Computed values

rhombohedral Ba$_{4}$TiRu$_{3}$O$_{12}$ (space group R$\bar{3}$m) by AM05 => net moment 0.12 μB/atom
HfFe2B2 (space group I4/mmm), +1.5% biaxial strain in the (001) plane by DFT (LDA) => net moment 0.00 μB/atom
orthorhombic Fe$_{7}$Ni (space group Pmmm), (001)-plane biaxial strain: -0.75% by DFT-PBEsol => net moment 2.11 μB/atom
hexagonal UCuSn (space group P6$_{3}$/mmc), (0001)-plane biaxial strain: +3% by DFT-PBEsol => net moment 0.87 μB/atom
tetragonal Ni$_{4}$Cu$_{3}$ (space group I4/mmm), (001)-plane biaxial strain: -1.5% by DFT-PBEsol => net moment 0.25 μB/atom
orthorhombic CoFe (space group Cmme) by DFT (LDA) => net moment 2.03 μB/atom; vs lab value: CoFe (ordered CsCl type, Pm-3m): saturation moment per atom = 2.5 μB (298 K, atomically ordered, approximate value)
tetragonal Ti$_{2}$CoAl$_{5}$ (space group P4/mmm), under 3 GPa pressure by TASK (remark: doubtful: the run may have ended in a false, metastable or unconverged electronic or spin state) => net moment 0.19 μB/atom
cubic Ca$_{3}$IrO$_{6}$ (space group Fm$\bar{3}$m) by TPSS => net moment 0.24 μB/atom